Calculated properties

1. FeGa5 (I4/mcm), substitutional cobalt impurity at the iron site, 1 in 8: PET-OMat-S (machine-learned potential) substitution energy -0.5 eV